Calculated properties

formula  space group  system  method  remark  result
Ti2Se3  R-3m, No. 166  -  BEEF-vdW  -  density of states within about 0.2 eV of the Fermi energy 1.054 states/eV per atom
h-TiAl2  -  +2.25% biaxial strain in the (100) plane, other dimensions held  HSE06  -  density of states within about 0.2 eV of the Fermi energy 0.311 states/eV per atom; E_strained − E_unstrained 13.30 meV per atom; average in-plane normal stress (+ tensile, − compressive) 5.773 GPa
MnFe3Pd3Ni  Pmm2, No. 25  at 4 GPa  PBEsol  -  density of states within about 0.2 eV of the Fermi energy 0.703 states/eV per atom; electron spin polarization in an energy window around EF -50.79 %; highest spin magnetic moment among all atomic sites 3.364 μB
HfAuAg  I4mm, No. 107  -  TM  -  density of states within about 0.2 eV of the Fermi energy 0.514 states/eV per atom; average vF 2.411 10⁵ m/s
Ir3NiCu2  P4mm  on the lattice of Co3NiCu2  PBEsol  -  density of states within about 0.2 eV of the Fermi energy 0.719 states/eV per atom
CoNiAl6  R3m, No. 160  -  PBEsol  -  density of states within about 0.2 eV of the Fermi energy 0.669 states/eV per atom; electron spin polarization in an energy window around EF -33.59 %; highest spin magnetic moment among all atomic sites 1.094 μB
TiIn2AlO6  R3, No. 146  -  LAK  -  density of states within about 0.2 eV of the Fermi energy 0.446 states/eV per atom; electron spin polarization in an energy window around EF 95.47 %; highest spin magnetic moment among all atomic sites 0.818 μB
Cu6Sn  R-3m, No. 166  -  r2SCAN  -  density of states within about 0.2 eV of the Fermi energy 0.281 states/eV per atom
Sc2Ni2Zn  Immm  -0.75% biaxial strain in the (010) plane  EV93  -  density of states within about 0.2 eV of the Fermi energy 0.644 states/eV per atom
Ir5Pd  P-3m1, No. 164  -  PBEsol  -  density of states within about 0.2 eV of the Fermi energy 1.013 states/eV per atom
CaAu2Sn7  I4/mmm  -  LDA (VWN)  -  density of states within about 0.2 eV of the Fermi energy 0.477 states/eV per atom
Ta5Rh  Cmmm  +2% uniaxial strain along [100]  r2SCAN  doubtful: the average over energy may be far from the value at the Fermi level itself, and can even change the other way  density of states within about 0.2 eV of the Fermi energy 0.683 states/eV per atom
ZrTi2VC4  C2/m, No. 12  -2.4% biaxial strain in the (001) plane  revTPSS  doubtful: the average over energy may be far from the value at the Fermi level itself, and can even change the other way  density of states within about 0.2 eV of the Fermi energy 0.282 states/eV per atom
LiYbRhSb  F-43m, No. 216  -  LDA  -  density of states within about 0.2 eV of the Fermi energy 4.228 states/eV per atom; average vF 0.571 10⁵ m/s; highest spin magnetic moment among all atomic sites 0.000 μB
BaTaP2  R-3m  -  WC  -  density of states within about 0.2 eV of the Fermi energy 0.597 states/eV per atom; average vF 4.023 10⁵ m/s
Bi2Te3-type In2Te3  R-3m  -  rVV10  -  density of states within about 0.2 eV of the Fermi energy 0.309 states/eV per atom; relative energy E_rel (reference: F-43m structure) -1.70 meV per atom
Sr2Pt3AuGa4  P-4m2, No. 115  +2% biaxial strain in the (001) plane  mBEEF  -  density of states within about 0.2 eV of the Fermi energy 0.439 states/eV per atom
NbCo4Pt  F-43m, No. 216  -  HSE06  -  density of states within about 0.2 eV of the Fermi energy 0.490 states/eV per atom; electron spin polarization in an energy window around EF -72.16 %; highest spin magnetic moment among all atomic sites 2.099 μB
Ba3Sr5Mg  Imm2, No. 44  +1.5% biaxial strain in the (010) plane, other dimensions held  MS1  -  density of states within about 0.2 eV of the Fermi energy 1.079 states/eV per atom
L10 NbIr  -  -2.4% biaxial strain in the (100) plane  vdW-DF3-opt2  -  density of states within about 0.2 eV of the Fermi energy 0.786 states/eV per atom; average vF 6.358 10⁵ m/s; average in-plane normal stress (+ tensile, − compressive) -13.18 GPa
Hf2Ru3Ni4  C2/m, No. 12  -  r2SCAN  -  density of states within about 0.2 eV of the Fermi energy 0.750 states/eV per atom
CoNi8  I4/mmm  -  PBEsol  -  density of states within about 0.2 eV of the Fermi energy 1.363 states/eV per atom; electron spin polarization in an energy window around EF -75.92 %; highest spin magnetic moment among all atomic sites 1.806 μB
Ba2FePtO6  Fm-3m, No. 225  -  PBEsol  -  density of states within about 0.2 eV of the Fermi energy 0.465 states/eV per atom; electron spin polarization in an energy window around EF -13.29 %; highest spin magnetic moment among all atomic sites 3.282 μB
Sc4Ag2CuAl  R-3m, No. 166  -  LDA  -  density of states within about 0.2 eV of the Fermi energy 0.862 states/eV per atom
TaPt2  Immm, No. 71  -  BEEF-vdW  -  density of states within about 0.2 eV of the Fermi energy 0.573 states/eV per atom; average vF 5.591 10⁵ m/s
WIr2Co  I4/mmm, No. 139  -  PBEsol  -  density of states within about 0.2 eV of the Fermi energy 0.808 states/eV per atom; average vF 3.764 10⁵ m/s; electron spin polarization in an energy window around EF -11.60 %; G_Hill 182.3 GPa; polycrystalline Young's modulus (Hill) 463.1 GPa; highest spin magnetic moment among all atomic sites 1.177 μB
LaZnSn2  P2_1/m, No. 11  on the lattice of LaZnGe2  optB88-vdW  -  density of states within about 0.2 eV of the Fermi energy 0.391 states/eV per atom
YPd5Al4  P4/mmm, No. 123  -  r2SCAN+SOC  doubtful  density of states within about 0.2 eV of the Fermi energy 0.370 states/eV per atom
CoSn2  I4/mcm, No. 140  +1.6% biaxial strain in the (100) plane  rSCAN  -  density of states within about 0.2 eV of the Fermi energy 0.487 states/eV per atom
TiPtGe  P4/nmm, No. 129  +2.25% biaxial strain in the (001) plane  PBEsol  -  density of states within about 0.2 eV of the Fermi energy 0.410 states/eV per atom; E_strained − E_unstrained 12.11 meV per atom; average in-plane normal stress (+ tensile, − compressive) 4.630 GPa
BaCuSeO6  P312, No. 149  on the lattice of BaCuTeO6  GAM  -  density of states within about 0.2 eV of the Fermi energy 0.735 states/eV per atom
Zr2W2N3  C2/m, No. 12  +1.6% uniaxial strain along [100]  WC  -  density of states within about 0.2 eV of the Fermi energy 0.253 states/eV per atom